Computed values

| formula | space group | case | functional | remark | result |
|---|---|---|---|---|---|
| zinc telluride | F-43m, cubic | (110) antiphase boundary, after sliding sideways from the ideal structure, under 3% compressive strain along the plane's normal, counting the work against that constant stress | r²SCAN | - | excess volume per unit fault area, ΔV/A 0.11 angstrom |
| biaxially strained H-passivated Si(001)-2×1 (ε = +1.5%) | - | neutral Sn atom on Si's site, 2.44 nm² cell | HSE06-D3(BJ)//r2SCAN+rVV10 | its k-points omit Γ, so the gap may be too wide | calculated gap of the thin slab with its surface states (with Sn in the top atomic layer) 1.68 eV; highest occupied level of the slab (with Sn in the top atomic layer, relative to vacuum) -5.23 eV; lowest unoccupied level of the slab (with Sn in the top atomic layer, relative to vacuum) -3.55 eV; calculated gap of the thin slab with its surface states (with Sn in the second atomic layer) 1.69 eV; highest occupied level of the slab (with Sn in the second atomic layer, relative to vacuum) -5.22 eV; lowest unoccupied level of the slab (with Sn in the second atomic layer, relative to vacuum) -3.54 eV |
| isolated system of one neutral iron atom and one neutral ruthenium atom | - | lowest electronic state found, relative to the separate atoms | scalar-relativistic LDA | not checked against measurements | interaction energy at a separation of 2 Å -4.681 eV |
| amorphous Al2O3 with 7.2 OH per nm² | - | reaction O-H* + Hf(NO3)4 → O-Hf(NO3)3* + HNO3, 1.11 nm² cell | rev-vdW-DF2//r2SCAN+rVV10 | r2SCAN+rVV10 missed its lab check on barriers; includes a surface proton's move; one patch of a glass that a learned potential made; other bonds change too; the slab has a lower form | activation energy from the adsorbed state 0.99 eV |
| interstitial O in a non-crystalline In-Ga-Zn mixed oxide (In:Ga:Zn = 1:1:2 by moles of metal) | - | - | r²SCAN | a learned potential made the glass; not checked against measurements, and a related check on crystals missed | standard deviation over sites of the Fermi level at which charge states 0 and -2 have equal formation energy 0.23 eV; standard deviation σ of the site-resolved (0/-2) charge-state transition levels referenced to the valence-band maximum 0.24 eV |
| clean (110) facet of W | - | HfI4 adsorbed on a full inhibitor layer of butylphosphonic acid (bound by BuPO3H2 → PC4H10O3* + ½ H2; 5.4 per nm²), 1.48 nm² cell, gas at 10 Pa | transition-state theory on rev-vdW-DF2//r2SCAN+rVV10 | not checked against measurements; with estimated vibrations | log10 of the equilibrium site occupancy (fraction of sites) by the intact molecule at 250 °C, neglecting reactions -9.5 |
| a-In–Ga–Zn–O with cation ratio In:Ga:Zn = 2:1:1 | - | O atom (bonded to 1 In, 1 Ga and 1 Zn; 2.88 Å from the defect) at interstitial H (charge -1; as H on metal; nearest metals In at 1.8 Å, Zn at 1.9 Å, Zn at 1.9 Å, Zn at 2.3 Å and Ga at 3.2 Å) | HSE06 on r2SCAN geometries | such values missed their lab check; a learned potential made the glass; usually not the lowest form at this charge | ¹⁷O quadrupolar coupling constant C_Q 4.69 MHz |
| F_i in a-Ga2O3 | - | at a site where it rests at charge -1 as a fluoride ion, with F bonded to Ga at 1.92 Å, Ga at 1.92 Å, Fermi level at the conduction band minimum, against ½F2 | HISS | a learned potential made the glass; not checked against measurements; one site in one model | E_form, charge state -1 -4.25 eV |